## non-crystalline InGaZnO4 formed by cooling at 270 kelvin per picosecond, metal with a share of the trapped electrons at an O vacancy (charge 0)
HSE06 ΔSCF on r2SCAN geometries results
remark: not checked against measurements; a learned potential made the glass; some sites may ionize in a larger cell; some sites aren't minima in HSE06; some sites include a lasting rearrangement of the glass
core-level Ga 2p binding-energy shift (relative to its element's mean in the defect-free film, mean over 20 sites where that is Ga): -0.48 eV
core-level Ga 2p binding-energy shift (relative to its element's mean in the defect-free film, lowest of 20 sites where that is Ga): -1.01 eV
core-level Ga 2p binding-energy shift (relative to its element's mean in the defect-free film, highest of 20 sites where that is Ga): 0.06 eV
scatter (1σ) of the core-level Ga 2p binding-energy shift (over 20 sites where that is Ga): 0.30 eV
core-level Ga 2p binding-energy shift (relative to its element's mean in the defect-free film, mean over the 16 sites where it's bonded to 3 O): -0.54 eV
core-level Ga 2p binding-energy shift (relative to its element's mean in the defect-free film, mean over the 4 sites where it's bonded to 4 O): -0.25 eV

## amorphous Ga2O3, Ga atom (with a share of the trapped electrons; neighbours O at 1.88, 1.88 and 1.94 Å; nearest metal Ga at 2.46 Å; 1.31 Å from the defect) at an O vacancy holding one H (charge -1; as H on metal; the missing O was bonded to 3 Ga; nearest metals Ga at 1.3 Å, Ga at 1.8 Å, Ga at 2.5 Å, Ga at 3.0 Å and Ga at 3.1 Å)
LAK ΔSCF on r2SCAN geometries results
remark: not checked against measurements; a learned potential made the glass; metals trap two of the electrons, and in HSE06 such forms are almost never as stable as charge +1; without the cell's charged background, about 0.2 eV higher per unit of positive charge
core-level Ga 2p binding-energy shift (relative to its element's mean in the defect-free film): -0.11 eV